Calculated properties

HSE06 on r²SCAN geometries run on amorphous In-Ga-Zn oxide (In:Ga:Zn = 1:2:1), Ga atom (neighbours O at 1.81, 1.84, 1.85 and 1.87 Å; nearest metal Zn at 3.07 Å; 2.66 Å from the defect) at interstitial H (charge 0; as H on metal; nearest metals Ga at 1.7 Å, Ga at 2.7 Å, In at 2.9 Å, Ga at 3.0 Å and Ga at 3.1 Å) (remark: a learned potential made the glass; this method's Ga and In couplings were 30 to 70% too small in two measured radicals; the isotropic part lacks core polarization; this form is never the stable one in HSE06) finished: A_iso(⁶⁹Ga) = -34.7 MHz, smallest-magnitude principal value of the ⁶⁹Ga hyperfine tensor = -33.0 MHz, intermediate-magnitude principal value of the ⁶⁹Ga hyperfine tensor = -35.0 MHz, largest-magnitude principal value of the ⁶⁹Ga hyperfine tensor = -36.0 MHz
r²SCAN + Landauer transport run on Mo (bcc)–ZrSi2 (C49) heterojunction with (110)/(001) interface planes, listed from the bottom up, matched at 12:3 surface cells, strained by up to 1.9%, each crystal's close-packed rows turned from the last one's by 17° (remark: this method missed its lab check on sharp joins of pure metals; an idealized interface; may not be converged) finished: ASR (area-specific resistance) = 3.19 fΩ m², average electron reflection coefficient, incident from the bottom Mo = 82.7 %, mean electron reflection probability, upper ZrSi2 side = 46.4 %, Landauer conductance per unit area = 0.2021 ×10¹⁵ S/m²
HSE06 run on hafnon (HfO4Si), hydrogen-nitrogen pair (H_i–N_O), charge -1, spin 1/2, about C1 symmetry, nucleus: O with 1 Si at 1.61 Å and 2 Hf at 2.18 Å, 2.18 Å from the atom with the most spin (remark: this charge is never the stable one; the sign means little, as η is near 1) finished: ¹⁷O quadrupole coupling constant = -2.73 MHz, η_EFG = 1
RPBE ΔSCF on r²SCAN+rVV10 geometries run on TaN(100) (cubic, clean, distorted), surface Ta atom (bonded to 5 N, and to F of the adsorbate; 0.5 Å below the adsorbate-free surface's top heavy atom; one of 3 alike) beside reacted ClF3 (split into Cl (on Ta) and 3 × F (on Ta)), coverage 0.65 per nm² (remark: its lab check passed, but had no case like this; the thin slab distorts; the surface is metastable, as it has a lower form; the slab is probably too thin, so it may be 0.4 eV off; other products may be lower) finished: binding energy offset of the tantalum 4f7/2 photoemission peak from the substrate's own peak = 0.26 eV
r²SCAN+rVV10//rev-vdW-DF2 run on loss of one H atom from adsorbed CH2CHNH to the Al/Ni-terminated NiAl(110) surface, leaving CH2CHN* and H* (remark: the same calculation in rev-vdW-DF2 missed its lab check) finished: activation energy (E_a) relative to the adsorbed reactant state = 1.29 eV
r²SCAN-D4//ωB97X-D3(BJ) run on the gas-phase dissociation Zn(SH)2 → Zn(SH) + SH (remark: not checked against measurements) finished: D_0 = 3.52 eV
transition-state theory on HSE06-D3(BJ)//r²SCAN+rVV10 run on a-SiO2 slab with 4.1 surface OH per nm², reaction C4H12NOSi* + H* → C4H13NOSi at a full inhibitor layer of bis(dimethylamino)dimethylsilane (bound by SiMe2(NMe2)2 + H* → SiC4H12N* + C2H7N; 2.1 per nm²), 1.45 nm² cell (remark: r2SCAN+rVV10 missed its lab check on layers' densities and losses; a lower path may exist; one patch of a glass that a learned potential made; the adsorbed product is no minimum; the loss may only thin the layer; the products lie above the transition state; the slab has a lower form) finished: common logarithm of the net per-site reaction rate in s⁻¹ at 150 °C, competition from other reactions ignored = -9.0, common logarithm of the net per-site reaction rate in s⁻¹ at 250 °C, competition from other reactions ignored = -3.8, common logarithm of the net per-site reaction rate in s⁻¹ at 350 °C, competition from other reactions ignored = -0.5, common logarithm of the net per-site reaction rate in s⁻¹ at 450 °C, competition from other reactions ignored = 1.5
r²SCAN ΔSCF on r²SCAN+rVV10 geometries run on O-precovered Ru(0001) (0.25 ML, hcp sites, 2×2), surface Ru atom (bonded to H, O and 9 Ru; 1.1 Å below the adsorbate-free surface's top heavy atom; one of 2 alike) beside reacted AlH3(NMe3) (split into C3H11AlN (on O and Ru) and H (on Ru)), coverage 0.99 per nm² (remark: its lab check passed, but had no case like this; other products may be lower) finished: Ru 3d5/2 binding energy (referenced to the Fermi level, calibrated to one measured line) = 279.98 eV, binding energy offset of the ruthenium 3d5/2 photoemission peak from the substrate's own peak = -0.02 eV, initial-state contribution to the Ru 3d5/2 core-level shift relative to the substrate peak = 0.07 eV, relaxation contribution to the Ru 3d5/2 chemical shift with respect to the substrate peak = -0.09 eV
optB88-vdW//r²SCAN+rVV10 run on amorphous Al2O3 with 7.2 OH per nm², reaction O-H* + Mo(MeCp)(CO)2(NO) → O-Mo(CO)2(NO)* + MeCpH (Mo(MeCp)(CO)2(NO) = dicarbonyl(methylcyclopentadienyl)(nitrosyl)molybdenum) at a full inhibitor layer of bis(dimethylamino)dimethylsilane (bound by SiMe2(NMe2)2 + H* → SiC4H12N* + C2H7N; 1.8 per nm²), less one molecule per cell,, 1.11 nm² cell (remark: not checked against measurements; one patch of a glass that a learned potential made; the slab has a lower form) finished: ΔE‡ relative to the separated reactants = 0.24 eV, reaction barrier from the adsorbed state = 1.45 eV, shift of the transition-state energy by the inhibitor, inhibited less uninhibited surface, each at its best site = 0.24 eV, ΔE_r for forming the adsorbed products from the non-interacting reactants = -0.12 eV, E(separated products) − E(separated reactants) = 0.50 eV
r²SCAN+rVV10 run on La-doped wurtzite Al0.67Sc0.33N with La on 8.33% of cation sites, (0001) film at -2% biaxial strain, one quasi-random Al28Sc16La4N48 cell (remark: not checked against measurements) finished: √(C_33^D/ρ) = 8.39 km s⁻¹
HSE06-D3(BJ)//r²SCAN+rVV10 run on clean Si(001)-(2×1), reaction NH3(g) → NH2* + H* (dissociative adsorption) at neighbouring atoms of two dimers in one row (bare Si and bare Si), 2.36 nm² cell (remark: not checked against measurements; the path was followed in a higher electronic state) finished: energy of reaction, from isolated reactants to product = -2.03 eV
r²SCAN+rVV10 run on adsorbate-free β-Si3N4(0001) surface, band of the C-H stretch of CH3 bonded to N (the 2nd highest in wavenumber of 3 such; one mode per cell) at the reacting site after the step Hf(NEtMe)4 → Hf(NEtMe)3* + NEtMe*, 1.5 nm² cell (remark: the product may have lower forms) finished: mean bond length ⟨r⟩ of the stretching bonds = 1.104 Å, bond-parallel Cartesian force constant k_∥ between the two bonded atoms = 27.7 eV/Å²
ωB97M-V//ωB97X-D3(BJ) run on gas-phase reaction HfCpCl3 + cyclo[NHSiH2NHSiH2] → Hf(NHSiH2NHSiH2Cl)CpCl2, second reactant: a molecular model of a silazane ring of two Si; surface modeled: silicon nitride (remark: not checked against measurements; the new group bends back onto the metal, which a surface may not allow; a structure keeps a stray imaginary mode) finished: heat of reaction ΔH at 298 K = -83.1 kJ mol⁻¹, Δ_rG(100 °C, 1 bar) = -12.1 kJ mol⁻¹, Δ_rG(200 °C, 1 bar) = 7.6 kJ mol⁻¹, Δ_rG(300 °C, 1 bar) = 27.3 kJ mol⁻¹, Δ_rG(400 °C, 1 bar) = 46.9 kJ mol⁻¹
transition-state theory on rev-vdW-DF2//r²SCAN+rVV10 (no better than guessing on published processes) run on bare Cu(111) versus methylated amorphous SiO2 (a model of SiOCH), with 2.8 Si-CH3 and 1.4 OH per nm², initial uptake of bis(ethylcyclopentadienyl)ruthenium after the inhibitor acetylacetone (enol) (100 Pa; a full layer wherever it stays), precursor at 10 Pa (remark: this method missed its lab check on sticking probabilities; first steps on ideal surfaces, not a film's selectivity; one patch of a glass that a learned potential made; the limits are for a further step that takes 1 s or no time; the slab may have a lower form; this approach missed its lab check on selectivity; uptake on Cu(111) may be too high; uptake on SiOCH may be too high) finished: log10 uptake-rate ratio, Cu(111) over SiOCH, at 150 °C (lower bound) = 12.1, log10 uptake-rate ratio, Cu(111) over SiOCH, at 250 °C (lower bound) = 11.2, log10 uptake-rate ratio, Cu(111) over SiOCH, at 350 °C (lower bound) = 8.9, upper bound of log_10(r_Cu(111)/r_SiOCH), r = uptake rate, at 150 °C = 17.2, upper bound of log_10(r_Cu(111)/r_SiOCH), r = uptake rate, at 250 °C = 13.0, upper bound of log_10(r_Cu(111)/r_SiOCH), r = uptake rate, at 350 °C = 10.4
RPBE//rev-vdW-DF2 run on I atom transfer from adsorbed SiF2I to the Si-terminated TaSi2(10-12) surface, leaving SiF2* (remark: not checked against measurements; the surface itself rearranges) finished: ΔE_rxn (species adsorbed separately) = -0.14 eV
transition-state theory on rev-vdW-DF2//r²SCAN+rVV10 run on bare platinum(111), reaction [C4H9S]* + MoO2Cl2 → Cl* + [C4H9S]MoO2Cl at a full inhibitor layer of butanethiol (bound by BuSH → C4H9S* + ½ H2; 5.4 per nm²), less one molecule per cell,, 1.67 nm² cell, gas at 10 Pa (remark: not checked against measurements; from a constrained structure, not a true saddle; the products lie above the transition state; the top may be a constrained point on the way into the layer; with estimated vibrations) finished: log10 of the reactive sticking probability at 400 °C = -8.4